Calculated properties

Task: estimate the DFT-PBEsol result for a (100)-oriented tetragonal LaPd4Sn2 surface [P4_2/mnm, #136] (film thickness 8.0 Å).
Answer: density of states N(E) averaged over approximately EF ± 0.2 eV 0.515 states/eV per atom

Task: estimate the RS-DDH result for a neutral K interstitial in RbK2LaBr6 [R3] (40-atom cell).
Answer: calculated largest eigenvalue gap in the neighborhood of the Fermi level 5.359 eV, calculated HOMO-LUMO energy gap ΔEHL 1.728 eV, total spin magnetic moment of the cell 1 Bohr magnetons and highest spin magnetic moment among all atomic sites 0.466 Bohr magnetons

Task: estimate the HSEsol result for the (100) surface of CsLiMgS2 [I-4m2] (4.2 Å film).
Answer: valence band maximum below the vacuum level 5.25 eV

Q: What does r2SCAN+SOC give for a (101)-oriented tetragonal BaNiAuP surface [P4/nmm, #129] (film thickness 11.0 Å)?
A: The vacuum work function is 2.93 eV.

Task: estimate the DFT (LDA) result for monoclinic H2MgHgO2F2 [Pm, #6].
Answer: K0 100 GPa

Task: estimate the DFT-r2SCAN result for Hf4Cu3AgGe8 [I-42m].
Answer: average volume per atom 16.5 Å3/atom

Task: estimate the DFT-r2SCAN result for a (100)-oriented tetragonal Ca2BiF surface [P4/nmm, #129] (film thickness 11.6 Å).
Answer: specific surface energy 0.67 J/m²

Task: estimate the r2SCAN+D3(BJ)-ATM+SOC result for the (110) surface of SrScCuSeTe2 [Cmcm] (7.9 Å film).
Answer: specific surface energy 0.64 J/m²